Computed values

| compound | symmetry | method | formation energy from the elements [eV per atom] | experiment |
|---|---|---|---|---|
| AlSi3N5 | P21/c | r²SCAN | -1.3 | - |
| Cd2Ga3P3Se2 | C2 | r²SCAN+rVV10 | -0.5 | - |
| Y2ZnRuO6 | Pbcm | r²SCAN | -2.6 | - |
| monoclinic CuF2 | P21/c | r²SCAN | -1.8 | formation enthalpy -126.9 kcal/mol (298 K) |
| Sr3SnOS4 | I-43m | r²SCAN | -2.0 | - |
| FeNi5Ge2 | I41/amd | r²SCAN | -0.2 | - |
| CaCdSe2 | Pnma | r²SCAN | -1.4 | - |
| GaSi3N5 | P63/mmc | r²SCAN | -0.8 | - |
| PbMg2O4 | Pnma | r²SCAN | -2.0 | - |
| Ti4MnIn2Ga | Pmmm | r²SCAN | -0.3 | - |
| Ga2Se3 | P3m1 | r²SCAN+rVV10 | -0.6 | Ga2Se3 (phase not stated): formation enthalpy -406 kJ/mol |
| Mn3B4 | Immm | r²SCAN | -0.4 | formation enthalpy -236.4 kJ/mol (orthorhombic, 298 K) |